Simulation summary

| formula | case | theory | remark | result |
|---|---|---|---|---|
| fluorite CaF2 | P interstitial migration, path: the lowest for long-range travel within one plane, charge -1 | r2SCAN | a rival form or path lies close; not checked against measurements | diffusion barrier at +1.5% volume change under isotropic (hydrostatic) strain 0.209 eV; lowest migration barrier over all orientations with uniaxial stress along [110] giving -1% strain 0.155 eV |
| beta-Si3N4 | vacancy-mediated O diffusion on the N sublattice, path: the lowest for long-range travel along one line, charge +2 | r2SCAN | a rival form or path lies close; the pair may not be bound; not checked against measurements | diffusion barrier at +1.5% volume change under isotropic (hydrostatic) strain 4.751 eV; hopping barrier for (001) biaxial strain of -2% 4.639 eV; hopping barrier for (001) biaxial strain of +2% 4.977 eV; lowest migration barrier over all orientations with uniaxial stress along [100] giving +1% strain 4.878 eV |